Task: estimate the HSE06 result for LuB₂C (Pbam, no. 55) (r²SCAN meta-GGA geometry, axes labelled b, a, c from longest to shortest).
Answer: product ρλ of resistivity and mean free path (constant mean free path, along a) 21.2 ×10⁻¹⁶ Ω m², product ρλ of resistivity and mean free path (constant mean free path, along b) 28.3 ×10⁻¹⁶ Ω m², product ρλ of resistivity and mean free path (constant mean free path, along c) 12.8 ×10⁻¹⁶ Ω m² and product ρλ of resistivity and mean free path (constant mean free path, from the conductivity's mean over directions) 18.6 ×10⁻¹⁶ Ω m²

Task: estimate the HSE06 result for hydrogen interstitial (H_i) in a-InGaZnO₄ quenched at a rate of 3 K/ps (average over sites) (remark: a learned potential made the glass; not checked against measurements).
Answer: lowest single-hop barrier (charge +1, the proton moves to another O) 0.67 eV

Q: What does transition-state theory with Eckart tunneling on ωB97M-V//ωB97X-D3(BJ) give for the gas-phase silylation ScCp3 + SiH4 → Sc(SiH3)Cp2 + CpH (remark: not checked against measurements)?
A: The log10 of the reaction probability per collision (100 °C, high-pressure limit) is -20.0, the log10 of the reaction probability per collision (200 °C, high-pressure limit) is -16.6, the log10 of the reaction probability per collision (300 °C, high-pressure limit) is -14.4 and the log10 of the reaction probability per collision (400 °C, high-pressure limit) is -12.8.

Task: estimate the PBEsol result for the band of the antisymmetric C-H stretch of CH3 bonded to N (the higher in wavenumber of 2 such; 3 modes per cell) at the reacting site after the step Ge-H* + Hf(NMe2)4 → Ge-Hf(NMe2)3* + HNMe2 on 2×1-reconstructed (100) face of germanium with one hydrogen atom chemisorbed on every dimer atom (cell area 1.3 nm²) (remark: the product may have lower forms).
Answer: mean length of the stretching bonds 1.104 Å

Q: What does r²SCAN ΔSCF on HSE06 geometries give for an O atom (bonded to 3 Hf at 2.01 to 2.18 Å; 3.7 Å from the defect's centre; 3.1 Å into the amorphous HfO2 from the interface) at an O vacancy (charge +1; spin moment 1 μB; 0.9 Å into the amorphous HfO2 from the interface) in a stack of (001)Si/HfO₂ structure (remark: atoms' shifts narrowly missed their lab check; one small model of the interface; the mean of any spin-split line)?
A: The core-level O 1s binding-energy shift (relative to the mean line inside the amorphous HfO2 without the defect) is 0.27 eV.

Q: What does rev-vdW-DF2//r²SCAN+rVV10 give for the etch step *AlCl + HCl(g) → *AlCl-Cl + H (on 1 Cl) (HCl splitting its H-Cl bond) on chlorinated α-Al2O3(0001), with 5.1 terminal Cl and 5.1 bridging OH per nm² (1.37 nm² cell) (remark: not checked against measurements)?
A: The adsorption energy before reaction (negative if bound) is -0.16 eV and the energy of the same dissociation (from the separated reactants to its lowest product found, which may be bonded otherwise than in the equation) is -0.16 eV.

Task: estimate the r²SCAN result for an In atom (bonded to 5 O; 3.82 Å from the defect) at an O vacancy (charge +2; the missing O was bonded to 2 In and 2 Zn; nearest metals In at 2.1 Å, Zn at 2.6 Å, Zn at 2.6 Å, In at 2.7 Å and Zn at 3.2 Å) in non-crystalline In-Zn oxide of metal composition In:Zn = 1:3 (remark: not checked against measurements; a learned potential made the glass; includes a lasting rearrangement of the glass; without the cell's charged background, about 0.2 eV higher per unit of positive charge; with the core hole its sign may differ).
Answer: initial-state In 1s binding-energy shift (relative to its element's mean in the defect-free film) 0.07 eV and initial-state In 1s binding-energy shift (relative to the same atom without the defect) -0.03 eV

Q: What does transition-state theory on ωB97M-V//r²SCAN+rVV10 give for bis(acetylacetonato)dioxomolybdenum adsorbed on a full inhibitor layer of acetylacetone (enol) (bound by Hacac + NH2* → C5H7O2* + NH3; 3.4 per nm²), less one molecule per cell, on a-Si₃N₄ with 4.3 NH₂/nm² and 4.3 NH/nm² (1.16 nm² supercell) (remark: not checked against measurements; crowded by its periodic images; one patch of a glass that a learned potential made; the slab has a lower form; with estimated vibrations)?
A: The Arrhenius activation energy of molecular desorption (250 °C) is 1.06 eV, the log10 of the rate constant of molecular desorption in s⁻¹ (150 °C) is 5.9, the log10 of the rate constant of molecular desorption in s⁻¹ (250 °C) is 8.4 and the log10 of the rate constant of molecular desorption in s⁻¹ (350 °C) is 10.0.

Task: estimate the PBE0-D3(BJ) result for the gas-phase reaction PH2(vinyl) → PH + C2H4.
Answer: magnitude of the transition state's imaginary frequency 1029 cm-1, P-H distance in the transition state (breaking bond) 1.833 Å, P-C distance in the transition state (breaking bond) 1.861 Å and C-H distance in the transition state (forming bond) 1.177 Å

Q: What does RPBE give for silicon substituting for nickel at the Σ3 (111)[11̄0] symmetric tilt grain boundary in fluorite NiSi₂ (interface area per antisite atom A = 0.88 nm²) (remark: not checked against measurements)?
A: The Rice-Wang change in the work of separation per antisite atom (negative if embrittling) (antisite atom at its most stable site on either fracture surface) is 0.13 eV.

Task: estimate the HSE06-D3(BJ) on r²SCAN+rVV10 geometries result for an antiparallel-stacked SnS₂ bilayer (interlayer sliding, AbC AcB → AbC BaC) (under 2 GPa of vertical compressive stress, atomic planes lettered upward, capitals mark anions) (remark: not checked against measurements).
Answer: change in the electrostatic potential step (vacuum above minus below) -39.8 mV and switchable 2D polarization (half the magnitude of the change in the vertical dipole per area) 0.176 pC/m

Q: What does RPBE//rev-vdW-DF2 give for the reaction RuF₅* + AlH₂* → RuF₄* + AlH₂F* on the Al-terminated RuAl(100) surface (remark: this method puts whole depositions too far uphill)?
A: The reaction energy (each species adsorbed separately) is -1.99 eV.

Task: estimate the RPBE result for Li₂Pd (P6/mmm, no. 191) (remark: not checked against measurements; the phonons aren't converged; the lattice has imaginary phonons at 295 K in one or more functionals).
Answer: product ρλ of resistivity and mean free path (constant mean free path, along a) 21.0 ×10⁻¹⁶ Ω m², product ρλ of resistivity and mean free path (constant mean free path, along c) 7.70 ×10⁻¹⁶ Ω m² and product ρλ of resistivity and mean free path (constant mean free path, averaged over directions) 13.3 ×10⁻¹⁶ Ω m²

Task: estimate the LAK on r²SCAN geometries result for an O atom (bonded to 2 Ga and 1 Zn; 3.04 Å from the defect) at an O vacancy holding one H (charge -1; as H on metal; the missing O was bonded to 3 Ga; nearest metals Ga at 1.8 Å, Ga at 2.4 Å, Ga at 2.5 Å, Ga at 2.6 Å and Zn at 3.0 Å) in amorphous Ga-Zn oxide (Ga:Zn = 2:1) (remark: such values missed their lab check; a learned potential made the glass; metals trap two of the electrons, and in HSE06 such forms are almost never as stable as charge +1).
Answer: quadrupole coupling C_Q of ¹⁷O 5.76 MHz

Task: estimate the r²SCAN on r²SCAN+rVV10 geometries result for one Cl2 molecule in C₉₆H₅₄ model of a-C:H at 36 at% H (at the minimum-energy site of one simulation cell, centre 1.62 Å from the closest atom of the guest-free glass, closest contact Cl···H = 2.01 Å) (remark: not checked against measurements; the glass is a bond-switching model; for the intact gas, which may also react with the glass).
Answer: solution energy (from the free gas, negative if bound) 2.14 eV

Q: What does PBE0-D3(BJ)//ωB97X-D3(BJ) give for the gas-phase dissociation ZrCpCl2 → ZrCl2 + Cp (remark: not checked against measurements)?
A: The bond dissociation energy at 0 K is 4.71 eV.

Task: estimate the HISS result for a tellurium-vacancy complex in Si (silicon) (M_tot = 2 μ_B at q = 0, M_tot = 1 μ_B at q = -1) (remark: the spin is unsure; such barriers missed their lab check, and real ones can be far lower).
Answer: classical capture barrier from the configuration-coordinate curves (electron capture at charge 0) 0.00 eV, Marcus capture barrier (electron capture at charge 0) 0.00 eV and Marcus capture barrier (hole capture at charge -1) 1.52 eV

Task: estimate the PBEsol ΔSCF on r²SCAN geometries result for a Si atom (bonded to 2 O at 1.63 to 1.73 Å, 1 C at 1.74 Å and 1 N at 1.83 Å; bonded to the added C; 1.9 Å into the amorphous SiO2 from the electrode's outer plane) at C on O's site (2.7 Å into the amorphous SiO2 from the electrode's outer plane) in a stack of metal-insulator-metal stack (amorphous SiO₂, TiN(001) electrodes, O excess of 1.7 atoms/nm²) (remark: atoms' shifts narrowly missed their lab check; one small model of the interface; atoms move off their sites; the frozen core made Si's shifts 12% too large in test molecules).
Answer: core-level Si 2p binding-energy shift (relative to the same atom without the defect) -1.28 eV, initial-state part of the Si 2p shift (relative to the same atom without the defect) -1.03 eV and final-state (screening) part of the Si 2p shift (relative to the same atom without the defect) -0.25 eV

Task: estimate the r²SCAN result for Pca2₁ Hf₀.₅Zr₀.₅O₂ with 3.12% Mg on cation sites, compensated by vacancies on 1.56% of O sites ((001) epitaxial film, biaxial strain of 0%, alloy modelled by one Zr₁₆Hf₁₅MgO₆₃ SQS, spatially uniform switching where the spacer layers turn polar and the polar layers turn into spacers) (remark: not checked against measurements).
Answer: switching barrier 50.2 meV per formula unit, energy of the reversed state relative to the start, with the dopants left in place 17.1 meV per formula unit and spontaneous polarization (half the charge switched along c) 48.4 μC/cm²

Q: What does transition-state theory on optB88-vdW//r²SCAN+rVV10 give for the reaction [C2H5O]* + RuCp2 → C5H5* + [C2H5O]Ru(C5H5) (RuCp2 = bis(cyclopentadienyl)ruthenium) at a full inhibitor layer of ethanol (bound by EtOH → C2H5O* + ½ H2; 4.7 per nm²) on pristine Cu(111) (10 Pa gas pressure, 1.48 nm² cell) (remark: not checked against measurements; a lower path may exist; an inhibitor lifts off the surface, over an unknown barrier; from a constrained structure, not a true saddle; the true top may be higher; with estimated vibrations)?
A: The log10 of the rate constant of the reaction from the adsorbed state in s⁻¹ (250 °C) is -13.8.

Task: estimate the optB88-vdW//rev-vdW-DF2 result for the reaction BBB* → B2* + B* on Si-terminated C54-TiSi2(111) (remark: the same calculation in rev-vdW-DF2 missed its lab check; the surface itself rearranges; only an estimate, as no saddle converged).
Answer: activation barrier from the adsorbed reactant 0.59 eV

Q: What does PBE0-D3(BJ) give for the gas-phase reaction AlCl2(NMe2) → AlHCl2 + MeN=CH2 (remark: not checked against measurements; the saddle lies below the separated products)?
A: The activation enthalpy at 298 K (one step) is 158.8 kJ/mol and the activation entropy at 298 K and 1 bar (one step) is 4 J/(mol K).

Task: estimate the LC-ωPBE-D3(BJ)/SMD//B3LYP-D4 with no outer waters result for the aqueous half-reaction [RuO2F2(OH)]⁻ + H2O + 2 H⁺ + 2 e⁻ ⇌ [RuF2(OH)3(H2O)]⁻ (remark: the same calculation in ωB97M-V/SMD missed its lab check; the method's mean absolute error on like measurements is 0.44 V).
Answer: standard reduction potential vs SHE 1.23 V

Q: What does optB88-vdW//rev-vdW-DF2 give for Mo((CH3)3CN)(NH) adsorbed on Mo/N-terminated β-Mo2N(001) (remark: the same calculation in rev-vdW-DF2 missed its lab check; the program warned about an electronic state)?
A: The formation energy (against Mo(s), CH4(g), NH3(g) and H2(g)) is 1.11 eV.

Task: estimate the PBE0-D3(BJ)/SMD//B3LYP-D4 result for ethylenediamine-assisted hydrolysis of the Si–N bond in the silicon nitride cluster model SiF₃-NHSiH₃ in aqueous solution (3 additional explicit water molecules, 1 M etchant, associative pathway, not the lowest path found) (remark: this method missed its lab check; rough, as a constrained structure stands in for a saddle; ωB97M-V's Si-N barriers are far below those from measured etch rates).
Answer: Gibbs energy barrier at 25 °C (largest rise from the reactants or any minimum reached first) 51.3 kJ/mol

Q: What does r²SCAN+rVV10//rev-vdW-DF2 give for NO-covered Si-terminated TaSi₂(101̄2) (surface cell area 1.53 nm²) (remark: not checked against measurements; the surface itself rearranges; at best metastable in rev-vdW-DF2)?
A: The mean adsorption energy per adsorbate (negative if bound) (9.2 per nm²) is -2.22 eV.

Q: What does HISS give for one F atom replacing one O atom in amorphous In-Ga-Zn oxide (In:Ga:Zn atomic ratio 10:1:1) (O site originally coordinated by Ga (1.84 Å) and two In (2.04 and 2.14 Å)) (remark: a learned potential made the glass; not checked against measurements; one site in one model)?
A: The reaction energy of filling the O vacancy (negative if favourable) (from ½F2, charge 0 when empty and +1 when filled, Fermi level at the conduction band minimum) is -4.02 eV and the reaction energy of filling the O vacancy (negative if favourable) (from ½F2, charge +2 when empty and +1 when filled, Fermi level at the conduction band minimum) is -4.60 eV.

Q: What does r²SCAN+rVV10 give for polar orthorhombic (Pca21) HfO2 with Be on 3.12% of the cation sites and compensating vacancies on 1.56% of the O sites ((111) film at 0% biaxial strain, one quasi-random Hf31BeO63 cell)?
A: The mean Born effective charge of Be is 1.98 e, the mean Born effective charge of Hf is 5.19 e and the mean Born effective charge of O is -2.58 e.

Task: estimate the rev-vdW-DF2 result for the cyclo[CH(SiCl₃)CHCHCHCH](a) → Cp(a) + SiCl₃(a) step on a NbSi₂(101̄2) slab with Si termination (remark: not checked against measurements).
Answer: reaction energy (each species adsorbed separately) -0.27 eV

Q: What does r²SCAN-D4//ωB97X-D3(BJ) give for the gas-phase dissociative electron attachment e⁻ + WO2I2 → WOI2 + O⁻ (remark: not checked against measurements)?
A: The thermochemical threshold energy at 0 K is 5.76 eV.

Task: estimate the rev-vdW-DF2 + harmonic transition-state theory result for outward diffusion of O at the Si-terminated IrSi(011) surface (axes b < a < c, 1.3 O atoms/nm², from its most stable site 2.15 to 4.3 Å deep to that up to 2.15 Å deep) (remark: not checked against measurements; a whole plane shifted sideways, so it may depend on the slab's size).
Answer: log10 of the rate constant in s⁻¹ (200 °C) 7.4, log10 of the rate constant in s⁻¹ (300 °C) 8.4 and log10 of the rate constant in s⁻¹ (400 °C) 9.0

Q: What does harmonic transition-state theory on RPBE//rev-vdW-DF2 give for the reaction cyclo[CCH(O)CHCHCHCH]* + O* → cyclo[CCCH(O)CHCHCH]* + OH* on Ru(10-11)?
A: The log10 of the forward rate constant in s⁻¹ (200 °C, per site at unit coverages) is -2.8, the log10 of the forward rate constant in s⁻¹ (300 °C, per site at unit coverages) is -0.1, the log10 of the forward rate constant in s⁻¹ (400 °C, per site at unit coverages) is 1.9 and the log10 of the backward rate constant in s⁻¹ (300 °C, per site at unit coverages) is 4.7.